First-principles data

[LDA] cubic TaV in No. 221: density of states within about 0.4 eV of the Fermi energy = 1.477 states/eV per atom, ΔH_mix from the Im3̄m end members V and Ta = 23.43 meV atom⁻¹
[GFN1-xTB (tight binding)] cubic InB₃N₄ in No. 215 (remark: without LO-TO splitting): highest-frequency Γ mode without LO–TO splitting = 892 cm^-1